Task: estimate the PBEsol on r²SCAN geometries result for Cr migration by the vacancy mechanism in Nb2N (P-31m) (on Nb's site, paired with a vacancy of Nb).
Answer: μ(Cr) in the lowest-energy state 1.10 μB

Q: What does RPBE//r²SCAN+rVV10 give for the reaction Si2Cl6 → SiCl3* + SiCl3* (dissociative adsorption; SiCl3 = trichlorosilyl) on bare (101) surface of anatase TiO2 (1.16 nm² supercell) (remark: r2SCAN+rVV10 missed its lab check on barriers)?
A: The E_a (from the adsorbed state) is 1.20 eV, the transition-state energy relative to the separated reactants is 2.36 eV, the reverse activation barrier E_a,r is 1.01 eV and the overall energy barrier (largest rise from any state to a subsequent one) is 2.36 eV.

Task: estimate the r²SCAN+rVV10 result for one Ca adatom on free-standing monolayer 1H-MoS2 with a 21.8° pentagon-heptagon tilt boundary containing Mo-Mo bonds (adsorbed state, relaxed) (remark: this method missed its lab check).
Answer: magnitude of z relative to the sheet midplane 2.70 Å

Task: estimate the HSE06 on r²SCAN geometries result for a Zn atom (bonded to 4 O and 1 H; to 5 O without the defect; 1.88 Å from the defect) at an O vacancy with one H 3.5 Å away (charge -1; as H on metal; the missing O was bonded to 1 Ga and 3 Zn; the metals nearest to the vacant site are Zn at 1.5 Å, Ga at 1.7 Å, Zn at 2.0 Å, In at 3.3 Å and Ga at 3.5 Å) in amorphous phase of In-Ga-Zn-O with 3:2:1 cation stoichiometry (remark: such values missed their lab check; a learned potential made the glass; metals trap two of the electrons, and in HSE06 such forms are almost never as stable as charge +1).
Answer: ⁶⁷Zn C_Q -14.3 MHz

Q: What does DFT (r2SCAN) give for a Ga atom (bonded to 4 O; 2.87 Å from the defect) at an O vacancy (charge 0; the missing O was bonded to 2 Ga and 1 Zn; nearest metals Zn at 1.5 Å, Ga at 1.9 Å, Ga at 2.4 Å, Ga at 2.9 Å and Zn at 3.2 Å) in a-Ga-Zn-O (cation ratio Ga:Zn = 1:2) (remark: such values missed their lab check; a learned potential made the glass; includes a lasting rearrangement of the glass)?
A: The ⁷¹Ga NMR quadrupolar coupling parameter C_Q is 9.1 MHz and the asymmetry parameter of the nuclear quadrupole interaction is 0.70.

Task: estimate the DFT-PBEsol result for a single Al adatom at a triangular-microfacet step edge (B step) on the (0001) face of Ru (remark: the same calculation in r2SCAN+rVV10 missed its lab check on metal adatoms).
Answer: E_ads(step foot) relative to the gas-phase atom (negative = exothermic) -5.266 eV

Q: What does transition-state theory on HSE06-D3(BJ)//r²SCAN+rVV10 give for the reaction SiH3* → SiH2* + H* (further dissociation; following SiH3(NiPr2) → SiH3* + NiPr2*; the grafted Si is bonded to one N of the surface) on bare β-Si3N4(0001) (1.50 nm² supercell) (remark: not checked against measurements)?
A: The log_10 of the elementary rate constant k in s⁻¹ for passage over the barrier at T = 100 °C is 5.5, the log_10 of the elementary rate constant k in s⁻¹ for passage over the barrier at T = 200 °C is 6.9, the log_10 of the elementary rate constant k in s⁻¹ for passage over the barrier at T = 300 °C is 7.8 and the log_10 of the elementary rate constant k in s⁻¹ for passage over the barrier at T = 400 °C is 8.4.

Task: estimate the hybrid DFT (HSE06) result for Cd at the Zr position in monoclinic zirconium dioxide (charge -1, spin 1/2, about C1 symmetry, nucleus: O with 3 Zr at 2.14 to 2.24 Å and 1 Cd at 2.34 Å, 2.68 Å from the atom with the most spin) (remark: this charge is never the stable one).
Answer: Fermi contact hyperfine coupling a_iso of ¹⁷O -4.80 MHz, axial component of the ¹⁷O hyperfine tensor, (A∥ − A_iso)/2 -5.53 MHz, C_Q(¹⁷O) -0.85 MHz, nuclear quadrupole coupling asymmetry η 0.39, Voronoi atomic spin population ρ 0.030 electrons and s contribution to the site's PAW-sphere spin magnetisation 0.001 electrons

Q: What does DFT (LDA) give for La/F co-substituted polar orthorhombic Hf0.5Zr0.5O2, La at 3.12% of the cation sublattice and F at 1.56% of the anion sublattice (mechanically free, single SQS configuration Zr16Hf15LaO63F, uniform polarization flip, spacer layers turn polar and polar layers turn into spacers) (remark: not checked against measurements)?
A: The E_reversed − E_initial (dopants fixed in place) is 15.7 meV per formula unit and the P_s along c (ΔP/2) is 54.4 μC/cm².

Q: What does hybrid DFT (HSE06) give for a Si dangling bond (backed by three O) with added OH near the interface of SiO2 on Si0.75Ge0.25(001) strained to Si (z = 3.6 Å into amorphous SiO2, with z = 0 at interface 2) (remark: one site in one model; the site was built around H, so may be tight; a lower structure may be missing; not checked against measurements)?
A: The dissociation energy into the defect plus a free OH radical (positive if bound), charge 0 conserved is 5.86 eV, the energy released on binding a free OH radical, E_F at the VBM of Si0.75Ge0.25 is 5.86 eV, the E_bind (gas-phase OH radical reference, >0 = bound), E_F at midgap of Si0.75Ge0.25 is 5.86 eV and the ΔE_b (positive if bound) relative to a free OH radical for E_F = E_CBM(Si0.75Ge0.25) is 5.86 eV.

Q: What does r²SCAN+rVV10 give for a free-standing (001) film of 6 cation layers cut from antipolar orthorhombic (Pbca) ZrO2 (indexed on a 10.1 × 5.3 × 5.1 Å cell, bare, doped with 2 Y for Zr and 1 O vacancy per 53 Å² cell, dopants in the second cation layer) (remark: not checked against measurements)?
A: The mean Δ bond vector, doped vs undoped, in cation layer 1 from the dopant-side face is 0.95 Å, the mean Δ bond vector, doped vs undoped, in cation layer 2 from the dopant-side face is 0.89 Å, the mean Δ bond vector, doped vs undoped, in cation layer 3 from the dopant-side face is 0.37 Å, the mean Δ bond vector, doped vs undoped, in cation layer 4 from the dopant-side face is 0.06 Å, the mean Δ bond vector, doped vs undoped, in cation layer 5 from the dopant-side face is 0.03 Å and the mean Δ bond vector, doped vs undoped, in cation layer 6 from the dopant-side face is 0.02 Å.

Q: What does r²SCAN+rVV10 give for the band of the symmetric Mo-Cl stretch of Cl bonded to Mo (one mode per cell) at the reacting site before the step O-MoCl4* + AlMe3 → O-MoMeCl3* + AlMe2Cl (earlier: MoCl5 binds at O-H and loses Cl as HCl) on α-cristobalite SiO2(101) with 4.9 single silanols per nm² (1.6 nm² cell) (remark: such values missed their lab check in r2SCAN+rVV10)?
A: The harmonic wavenumber is 402 cm⁻¹.